Calculated properties

YNi4ZnGa2 (R-3m, #166) / r²SCAN / interband ε2 at 0.5 eV: 125 / interband ε2 at 0.75 eV: 50 / interband ε2 at 1 eV: 28 / interband ε2 at 1.25 eV: 27 / interband ε2 at 1.5 eV: 19 / interband ε2 at 2 eV: 14
ordered NiGe0.25Si0.75 (Pm, #6) / r²SCAN / Ni 3d PDOS at EF (states/eV/Ni atom): 0.27 / Ge 4s PDOS at EF (states/eV/Ge atom): 0.053 / Ge 4p PDOS at EF (states/eV/Ge atom): 0.19 / Si 3p PDOS at EF (states/eV/Si atom): 0.18
ZnAu2(SO4)4 (Fdd2, #43) / r²SCAN / S–O nearest-neighbor distance: 1.43 angstrom / Au–O nearest-neighbor distance: 1.98 angstrom / Zn–O nearest-neighbor distance: 2.04 angstrom
Mn2Pt5Al (Pbam, #55) / r²SCAN / N(EF) including spin-orbit coupling: 0.32 per eV per atom / cohesive energy Ec including the spin-orbit interaction: 5.21 eV/atom
double perovskite Cs2NaLuCl6 / r2SCAN+rVV10 / energy above the convex hull: 0.0 meV/atom / E_coh per atom: 4.04 eV/atom / ρ_calc: 3.83 g/cm³
YAg2BiS4 (P2/m, #10) / r2SCAN shifted to the HSE06 gap / calculated blueshift of the absorption onset from the bandgap: 1.01 eV / photon energy hν at the 10 per micron onset of direct absorption: 2.70 eV / α at 589 nm (direct transitions only): 0.16 per μm / maximum theoretical PV efficiency for a 0.5-micrometer-thick absorber (direct absorption only): 8.7 %
Hf2NbGe (P4/mmm, #123) / r²SCAN / formation energy per atom: -0.36 eV/atom
Y2ScGa9 (P4/mmm, #123) / r²SCAN / modulus of rigidity: 40.4 GPa / modulus of elasticity: 103 GPa / Poisson ratio: 0.27 / ρ_calc: 6.38 g/cm³ / bulk modulus B: 75.1 GPa / universal anisotropy factor AU: 0.00
BiCd2ZrO6 (R3, #146) / r²SCAN / site-resolved magnetic moment (Bi): 0.10 μB
AuRhS2 (P2/c, #13) / r2SCAN + SOC / magnitude of the valence-band spin splitting: 0.00 meV / valence-band spin-splitting coefficient α: 0.00 eV Å / SOC-induced conduction-band spin splitting: 0.00 meV / k-linear conduction-band spin-splitting coefficient: 0.00 eV Å
Ba2PdAu3 (Pmm2) / r²SCAN / average volume per atom: 27.9 Å³/atom
NaNbO(SeO3)2 (Cmc21) / r2SCAN+rVV10 / energy above the convex hull: 0.0 meV/atom / E_coh per atom: 4.75 eV/atom / ρ_calc: 4.25 g/cm³